Crystal; Symmetry; Case; Functional; Remark; Net spin on all the Mg atoms [electrons]; Net spin on all the O atoms [electrons]; Net spin on all the Sn atoms [electrons]
rutile SnO2; P42/mnm; Mg on Sn's site, charge +1, spin 3/2, about Cs symmetry; PBEsol on HSE06 geometries; "a lower, rearranged state exists; the ground state is unsure; not a gapped ground state in this method"; -0.01; 3.08; -0.07